DFT results

K2PuO4 (potassium plutonium oxide) in I4/mmm was studied in r²SCAN+U, where its average volume per atom equals 17.4 Å³/atom.

Within r2SCAN meta-GGA, Ru2AuAl3 intermetallic in Cmmm is found to have an average volume per atom of 13.9 Å³/atom.

MgNi2WO6 (magnesium nickel tungsten oxide) in R3 was studied in r²SCAN+U, where its average volume per atom equals 10.4 Å³/atom.

Within r2SCAN meta-GGA, Ta3Fe2Ru intermetallic in P4/mmm is found to have an average volume per atom of 14.9 Å³/atom.